Simulation summary

According to LAK on r2SCAN geometries, an H atom (of a hydroxyl; nearest O at 0.973 and 2.38 Å; its O has Ga at 1.99 Å (which has 5 O), Zn at 2.07 Å (5 O), Zn at 2.16 Å (3 O)) at interstitial H (charge -1; as a hydroxyl; nearest metals Zn at 2.5 Å, Ga at 2.5 Å, Zn at 2.6 Å, Ga at 2.8 Å and Ga at 3.0 Å) in a-Ga-Zn-O (cation ratio Ga:Zn = 5:1) (remark: such values missed their lab check, which had only other elements; a learned potential made the glass; metals trap two of the electrons) has a quadrupole coupling C_Q of ²H of 0.275 MHz and a field-gradient asymmetry η of 0.03.

According to LAK on r2SCAN geometries, an H atom (of a hydroxyl; nearest O at 0.979 and 1.74 Å; its O has Ga at 1.93 Å (which has 4 O), In at 2.16 Å (6 O)) at interstitial H (charge -1; as a hydroxyl; nearest metals In at 2.5 Å, Ga at 2.6 Å, Ga at 2.6 Å, In at 3.0 Å and Ga at 3.2 Å) in a-In-Ga-O (cation ratio In:Ga = 1:5) (remark: such values missed their lab check, which had only other elements; a learned potential made the glass; metals trap two of the electrons, and in HSE06 such forms are almost never as stable as charge +1) has a quadrupole coupling C_Q of ²H of 0.244 MHz and a field-gradient asymmetry η of 0.08.

According to LAK on r2SCAN geometries, an H atom (neighbours Zn at 1.85 Å (which has 5 O), Ga at 1.97 Å (4 O), In at 2.08 Å (5 O); nearest O at 2.44 and 2.48 Å) at interstitial H (charge -1; as H on metal; nearest metals Zn at 1.9 Å, Ga at 2.0 Å, In at 2.1 Å, In at 3.1 Å and In at 3.1 Å) in amorphous oxide with a metal composition of In:Ga:Zn = 10:1:1 (remark: such values missed their lab check, which had only other elements; a learned potential made the glass; usually not the lowest form at this charge; the sign means little, as η is near 1) has a quadrupole coupling C_Q of ²H of -0.021 MHz and a field-gradient asymmetry η of 0.93.

According to LAK on r2SCAN geometries, an H atom (of a hydroxyl; nearest O at 0.968 and 2.38 Å; its O has In at 2.22 Å (which has 6 O), In at 2.23 Å (6 O)) at interstitial H (charge -1; as a hydroxyl; nearest metals In at 2.5 Å, In at 2.6 Å, In at 2.8 Å, In at 2.9 Å and In at 3.3 Å) in a-In-Zn-O (cation ratio In:Zn = 1:2) (remark: such values missed their lab check, which had only other elements; a learned potential made the glass; metals trap two of the electrons, and in HSE06 such forms are almost never as stable as charge +1; includes a lasting rearrangement of the glass) has a quadrupole coupling C_Q of ²H of 0.304 MHz and a field-gradient asymmetry η of 0.00.